Simulation summary

- hydroxylated rutile SnO$_2$(110) with surface densities of 4.7 terminal and 4.7 bridging OH per nm², surface O atom (bonded to 2 Sn, and to Ga of the adsorbate; 0.7 Å below the adsorbate-free surface's top heavy atom; one of 2 alike) beside the adsorbed product of the step O-H* + O-GaMe2* → (O)2GaMe* + CH4 (earlier: GaMe3 binds at O-H and loses Me as CH4), coverage 0.78 × 10¹⁴ cm⁻²: r2SCAN+rVV10 (remark: the product may have lower forms) shortest bond length O-Sn 2.04 Å, longest bond length O-Sn 2.07 Å, bond length O-Ga (to the adsorbate) 2.15 Å